DFT results

Crystal  Space group  Case  Method  Density of electronic states g(E) within roughly 0.2 eV on either side of the Fermi level [states/eV per atom]
CuZn3Ga  Cmcm  (100) slab, 4.3 Å film  DFT-PBEsol  0.380